Computed values

Q: What does RPBE ΔSCF on r2SCAN+rVV10 geometries give for a surface Mo atom (bonded to 10 Mo, and to C of the adsorbate; 0.1 Å above the adsorbate-free surface's top heavy atom) beside intact adsorbed 1,3-dimethylimidazol-2-ylidene on bare Mo(110) (coverage 0.89 per nm²) (remark: its lab check passed, but had no case like this)?
A: The core-level Mo 3d5/2 binding energy (from the Fermi level, calibrated to one measured line) is 227.71 eV and the core-level Mo 3d5/2 binding-energy shift (relative to the substrate's own line) is -0.19 eV.